DFT results

compound & space group & lab value & functional & E$_{form}$ [eV atom⁻¹] \\
\hline
Sr$_{2}$Rh$_{2}$Zn & P$\bar{3}$m1 & - & r2SCAN+rVV10 & -0.3 \\
CeTh$_{3}$O$_{8}$ & C2/m & - & r2SCAN & -4.1 \\
Cr2B2P & C2/m & - & r2SCAN & -0.2 \\
Sc$_{5}$Zr$_{3}$N$_{8}$ & R$\bar{3}$m & - & r2SCAN & -2.1 \\
MgZnO2 & I41/amd & - & r2SCAN & -2.3 \\
Zr3Ta2Zn3C & P63/mcm & - & PBEsol & -0.3 \\
Co$_{2}$NbAl & Cmcm & - & r2SCAN & -0.4 \\
sodium dichromate & P$\bar{3}$ & Na2Cr2O7 (P-1): formation enthalpy -1978.6 kJ/mol (298 K) & r2SCAN+rVV10 & -1.9 \\